When tetragonal Ir$_2$Pt [I4/mmm, No. 139] is calculated with r²SCAN, the a is 2.737 Å and the lattice parameter c is 11.69 Å.
We ran r²SCAN on monoclinic BaEu$_2$Cu$_6$Al$_3$ [C2/m, No. 12] and found that its computed E$_{gap}$ is 0.00 eV.
We ran r2SCAN+SOC on a Nb-on-Ti substitution in tetragonal TiNi$_2$ZnAl$_4$ [I4/mmm, No. 139] (1 in 4) and found that its mean density of states in a window of roughly ±0.4 eV centred on E$_F$ is 0.370 states/eV per atom.
We ran GGA-PBEsol on Ti2RhC [R-3m] and found that its lowest zone-center optical phonon frequency (negative if imaginary) is 88.85 cm^-1.
We ran GGA-PBEsol on an Al-on-Zn substitution in hexagonal ordered Mg$_{0.625}$Zn$_{0.375}$ [P6$_3$/mcm, No. 193] (1 in 12) and found that its substitutional energy is 0.35 eV.
When a neutral Nb-site vacancy (site 4 of 4) in trigonal Nb$_4$VC$_2$N$_3$ [P3m1, No. 156] (40-atom cell, from the pure elements) is calculated with GGA-PBEsol, the formation enthalpy is 4.21 eV.
When a neutral Sr-on-Ga antisite in Sr3GaO [Pm-3m] (40-atom cell) is calculated with HSE, the mean density of states in a window of roughly ±0.4 eV centred on E$_F$ is 0.479 states/eV per atom.
When the (0 1 0) monoclinic BaScAuS$_3$ surface [P2$_1$/m, No. 11] (7.8 Å film) is calculated with HISS, the computed smallest direct gap is 3.239 eV.
When tetragonal Rb$_{14}$BaAu$_5$Br$_{10}$ [I4/m, No. 87] is calculated with r²SCAN, the a is 10.93 Å and the lattice parameter c is 20.78 Å.
We ran HSE on a P-on-S substitution (site 1 of 2) in rhombohedral HgZn$_5$S$_4$Te$_2$ [R3, No. 146] (1 in 8) and found that its computed widest band gap in the vicinity of the Fermi level is 1.498 eV and its computed energy of the lowest unoccupied state relative to the highest occupied state is 0.000 eV.
We ran HSE on the (0 1 0) monoclinic Ta$_2$VO$_6$ surface [C2/m, No. 12] (5.6 Å film) and found that its maximum spin magnetic moment on a single atom is 2.415 Bohr magnetons.
We ran r²SCAN on neutral interstitial He in monoclinic CsCr$_5$S$_8$ [C2/m, No. 12] (28-atom cell, from the pure elements) (remark: not the ground state) and found that its formation enthalpy is 0.64 eV.